Calculated properties

[HSE06] MoCo2B2 (I4/mmm), fixed NbCo2B2 cell: computed band gap = 0.0 eV
[PBEsol] TlAl3P4 (P3m1): enthalpy of formation = -0.3 eV atom⁻¹
[PBEsol] Ni2PdS4 (Cmmm): lowest optical phonon frequency at Γ (imaginary shown as negative) = 85.68 1/cm
[r2SCAN] BaRh2As2 (I4/mmm), fixed BaRh2P2 cell: lowest optical phonon frequency at Γ (imaginary shown as negative) = 97.66 1/cm